Q: What does r²SCAN give for NbPdZn2 in Fm-3m, No. 225 (wavelength: 633, thickness: 10)?
A: The average 700–1350 nm optical absorption per particle volume for a small spherical nanoparticle in water is 4.7 μm² per μm³ and the average interband ε2 from 800 to 2500 nm is 17.1.